{"formula": "Pd2SnSi", "sg": "P2_1/m", "xc": "DFT (r2SCAN)", "number of electrons in occupied 3p states per Si atom": 2.6, "mean energy of the filled silicon 3p states measured from the Fermi level [eV]": -4.05}
{"formula": "C15H9ClO2", "sg": "P-1", "xc": "r²SCAN+rVV10", "number of electrons in occupied 3p states per Cl atom": 5.1, "normalized first moment of the occupied Cl 3p projected density of states about the VBM [eV]": -3.75}
{"formula": "Sc4Ni2C5", "sg": "Pmm2", "xc": "DFT (r2SCAN)", "number of electrons in occupied 3d states per Sc atom": 1.8, "mean energy of the filled scandium 3d states measured from the Fermi level [eV]": -2.95, "number of electrons in occupied 3d states per Ni atom": 8.7, "mean energy of the filled nickel 3d states measured from the Fermi level [eV]": -2.73, "number of electrons in occupied 2p states per C atom": 3.4, "mean energy of the filled carbon 2p states measured from the Fermi level [eV]": -4.51}
{"formula": "Eu2CrO3", "sg": "Immm", "xc": "r²SCAN+U", "number of electrons in occupied 5d states per Eu atom": 1.1, "mean energy of the filled europium 5d states measured from the Fermi level [eV]": -4.54, "number of electrons in occupied 4f states per Eu atom": 6.8, "mean energy of the filled europium 4f states measured from the Fermi level [eV]": -0.33, "number of electrons in occupied 3d states per Cr atom": 4.4, "mean energy of the filled chromium 3d states measured from the Fermi level [eV]": -3.17}
{"formula": "Rb2U3ZrO12", "sg": "R-3m", "xc": "DFT (r2SCAN)", "number of electrons in occupied 4p states per Rb atom": 6.0, "normalized first moment of the occupied Rb 4p projected density of states about the VBM [eV]": -9.66, "number of electrons in occupied 6d states per U atom": 1.7, "normalized first moment of the occupied U 6d projected density of states about the VBM [eV]": -3.15, "number of electrons in occupied 5f states per U atom": 2.4, "normalized first moment of the occupied U 5f projected density of states about the VBM [eV]": -1.88}
{"formula": "Ba2Mg6Si3", "sg": "P-62m", "xc": "DFT (r2SCAN)", "number of electrons in occupied 5p states per Ba atom": 6.0, "mean energy of the filled barium 5p states measured from the Fermi level [eV]": -13.66, "number of electrons in occupied 3p states per Si atom": 4.3, "mean energy of the filled silicon 3p states measured from the Fermi level [eV]": -1.87}
{"formula": "FrUI6", "sg": "C2", "xc": "r²SCAN+U", "number of electrons in occupied 6d states per U atom": 2.7, "number of electrons in occupied 5f states per U atom": 2.8, "normalized first moment of the occupied U 5f projected density of states about the VBM [eV]": -1.08, "number of electrons in occupied 5p states per I atom": 5.2, "normalized first moment of the occupied I 5p projected density of states about the VBM [eV]": -1.33}
{"formula": "VCoP2", "sg": "Pmc2_1", "xc": "DFT (r2SCAN)", "number of electrons in occupied 3d states per V atom": 4.1, "mean energy of the filled vanadium 3d states measured from the Fermi level [eV]": -2.35, "number of electrons in occupied 3d states per Co atom": 8.0, "mean energy of the filled cobalt 3d states measured from the Fermi level [eV]": -2.38, "number of electrons in occupied 3p states per P atom": 3.6, "mean energy of the filled phosphorus 3p states measured from the Fermi level [eV]": -4.72}